{"formula": "L12 hafnium trialuminide", "xc": "the RPA on two polymorphs (on r2SCAN's orbitals)", "energy above the other polymorph in the random phase approximation [meV atom⁻¹]": 33}